Simulation summary

When an Y dopant on a Hf site neighboring a Zr dopant on a Hf site in monoclinic hafnium oxide is calculated with DFT-r2SCAN, the binding energy E_b for Y_Hf^1- + Zr_Hf^0 -> (Y_Hf–Zr_Hf)^1- (> 0 is attractive) is 0.01 eV.